Simulation summary

According to HISS + transition-state theory with a kT/h prefactor, a regular Al-O bond near the interface of Al2O3 on Ga-terminated GaAs(001) (1.2 Å into the amorphous Al2O3 from interface 1, the upper cation-terminated (001) face of GaAs against Al2O3, total charge 0, reaction: Al-O + HF → Al-F + H-O) (remark: one path at one site in one model; the bonds that change differ from those named; may include a change elsewhere in the stack; not checked against measurements) has a log10 of the ZPE-corrected reverse rate constant in s⁻¹ at 125 °C of -9.0 and a log10 of the ZPE-corrected reverse rate constant in s⁻¹ at 400 °C of 0.2.
At the HSE06 + Boltzmann transport with a constant relaxation time level, Pd2Be (I4/mmm) (r2SCAN structure) (remark: the same calculation in r2SCAN missed its lab check on Hall coefficients for a constant mean free path; a component's sign depends on the scattering that is assumed) shows a low-field Hall coefficient R$_0$ for H ∥ a at T = 295 K of -0.764 ×10⁻¹⁰ m³/C, a R$_H$ (ordinary, B → 0, B ∥ c, T = 295 K, negative if electron-like) of -0.292 ×10⁻¹⁰ m³/C and an orientation-averaged normal Hall coefficient at 295 K (low field, negative for n-type conduction) of -0.607 ×10⁻¹⁰ m³/C.